Computed values

Calculations on an Ir2P(110)/Ba3V2O8(01-12) junction with r2SCAN+rVV10 (remark: this method failed a lab check: work of separation) yield a W_sep of 0.938 J m⁻². With r2SCAN+rVV10, we obtain for a PrMg(100)/TiSi2(010) (Cmcm) junction a W_sep of 2.75 J m⁻², a shortest interatomic distance across the interface of 2.76 Å and a work function difference (PrMg minus TiSi2) of -2.72 eV. With r2SCAN+rVV10, we obtain for an Ag(111)/HfSe2(0001) junction (remark: this method failed a lab check: work of separation) a W_sep of 0.742 J m⁻². With r2SCAN+rVV10, we obtain for a HgIn(10-14)/RbTbSe2(0001) junction (remark: this method failed a lab check: work of separation) a W_sep of 0.697 J m⁻².